Calculated properties

LiAgPtCl6 (space group #163) by r2SCAN → hole mass (in the ab plane) 2.0 m_e, hole mass (along c) 1.0 m_e
Cs2CdBr3Cl (space group Immm) by r2SCAN+rVV10 → formation energy -1.75 eV per atom
MgTiNb (space group P4/nmm) by r2SCAN → unscreened plasma energy of free electrons 3.74 eV, least unscreened plasma energy over polarisations 3.27 eV, lowest plasmon 11.84 eV, plasmonic quality −ε1/ε2 at 633 nm 0.64, sunlight absorbed by an opaque piece 36 %, daylight through a 10 nm film 27 %
Li2HgCl4 (space group #111) by r2SCAN+rVV10 → field gradient Vzz (Li) -0.008 ×10²¹ V/m², field gradient's asymmetry (Li) 0.68, quadrupole coupling size (Li) 0.0075 MHz, highest NQR line (Li) 0.0041 MHz, field gradient Vzz (Cl) 12.4 ×10²¹ V/m², field gradient's asymmetry (Cl) 0.34
Sc2Ni3Rh (space group #166) by r2SCAN → unscreened plasma energy of free electrons 3.92 eV, lowest plasmon 9.70 eV, plasmonic quality −ε1/ε2 at 633 nm 0.33, sunlight absorbed by an opaque piece 35 %, daylight through a 10 nm film 17 %, width of hyperbolic range 0.00 eV
CuMg14AlO16 (space group #47) by HSE06 → calculated band gap with spin-orbit coupling 2.64 eV
Sr2AgIn2 (space group #12) by r2SCAN → mean Bader basin volume (Sr) 22.6 Å³, mean Bader basin volume (Ag) 30.6 Å³, mean Bader basin volume (In) 39.6 Å³
YRu6As4 (space group P-6m2) by r2SCAN → electrons per atom (filled shells, Y 4d) 2.1, band centre from the Fermi level (filled shells, Y 4d) -2.96 eV, electrons per atom (filled shells, Ru 4d) 7.3, band centre from the Fermi level (filled shells, Ru 4d) -2.48 eV, electrons per atom (filled shells, As 4s) 1.5, band centre from the Fermi level (filled shells, As 4s) -12.35 eV
Sr4AlRuO8 (space group #65) by r2SCAN → gap slope with pressure -0.2 meV/GPa, calculated gap slope with log volume 0.03 eV, calculated least direct gap slope with log volume -0.11 eV, log moment slope with log volume 0.15, hydrostatic bulk modulus 134 GPa
Zr4ZnGa (space group I422) by r2SCAN → states at the Fermi level per eV per atom of its element (Zr 4d) 0.78, states at the Fermi level per eV per atom of its element (Zn 3d) 0.016, states at the Fermi level per eV per atom of its element (Ga 4s) 0.026, states at the Fermi level per eV per atom of its element (Ga 4p) 0.26
TbScSb (space group #129) by r2SCAN+rVV10 → shear modulus 47.4 GPa, Young's modulus 118 GPa, Poisson ratio 0.24, density 7.09 g/cm³, hydrostatic bulk modulus 76.7 GPa, universal anisotropy index 0.39
Pd6AgBi (space group #123) by r2SCAN → volume 16.3 Å³ per atom
Sr2Pt4SnGe3 (space group #115) by r2SCAN → unscreened plasma energy of free electrons 4.74 eV, least unscreened plasma energy over polarisations 2.82 eV, lowest plasmon 13.78 eV, plasmonic quality −ε1/ε2 at 633 nm 0.67, sunlight absorbed by an opaque piece 36 %, daylight through a 10 nm film 37 %
RaCoO2Cl (space group #63) by HSE06 → calculated least direct gap 3.71 eV, calculated band gap with spin-orbit coupling 3.71 eV
Mg3Au (space group P-3c1) by r2SCAN → states at the Fermi level per eV per atom of its element (Au 5d) 0.026
NiMn2Se4 (space group #12) by r2SCAN → volume 19.0 Å³ per atom
Ca2Pd3ZnSn4 (space group #115) by r2SCAN → interband ε2 (0.5 eV) 63, interband ε2 (0.75 eV) 35, interband ε2 (1 eV) 25, interband ε2 (1.25 eV) 18, interband ε2 (1.5 eV) 15, interband ε2 (2 eV) 9.1
KAmO3 (space group #221) by r2SCAN → mean Bader basin volume (K) 17.8 Å³, mean Bader basin volume (Am) 14.3 Å³, mean Bader basin volume (O) 14.6 Å³
LiTlHg2I6 (space group #148) by r2SCAN+rVV10 → band centre from the valence band top (filled shells, I 5p) -1.59 eV
PrPd2As2 (space group I4/mmm) by r2SCAN → states at the Fermi level per eV per atom of its element (Pr 5d) 0.35, states at the Fermi level per eV per atom of its element (Pd 4d) 0.21, states at the Fermi level per eV per atom of its element (As 4s) 0.035, states at the Fermi level per eV per atom of its element (As 4p) 0.24
Ba2Sn2Sb3 (space group #12), tin-119 Mössbauer spectra by r2SCAN+rVV10 → mean isomer shift against CaSnO3 or SnO2 2.63 mm/s
CaIr2GaAs (space group P4/nmm) by r2SCAN → electrons per atom (filled shells, Ir 5d) 8.1, band centre from the Fermi level (filled shells, Ir 5d) -3.11 eV, electrons per atom (filled shells, Ga 4s) 1.2, band centre from the Fermi level (filled shells, Ga 4s) -7.07 eV, electrons per atom (filled shells, Ga 4p) 2.2, band centre from the Fermi level (filled shells, Ga 4p) -3.89 eV
ZnAl2Te2Se2 (space group #5) by r2SCAN+rVV10 → mean Bader basin volume (Zn) 15.9 Å³, mean Bader basin volume (Al) 7.3 Å³, mean Bader basin volume (Te) 43.2 Å³, mean Bader basin volume (Se) 36.6 Å³
Ca2PdAu6 (space group #164) by r2SCAN → unscreened plasma energy of free electrons 4.29 eV, plasmonic quality −ε1/ε2 at 633 nm 0.35, sunlight absorbed by an opaque piece 36 %, daylight through a 10 nm film 28 %, width of hyperbolic range 0.00 eV, mean interband ε2 from 800 to 2500 nm 45